LiU3O8 (Amm2) / r2SCAN+U / electron density of states mass: 23 m_e / effective density of conduction states at 300 K: 2.8e+21 per cm³ / distance to the next conduction band of its spin: 0.00 eV / hole mass: 21 m_e / hole density of states mass: 19 m_e / effective density of valence states at 300 K: 2e+21 per cm³
LaNi5Si2 (Immm) / DFT (r2SCAN) / interband ε2 (3 eV): 11 / interband ε2 (5 eV): 7.1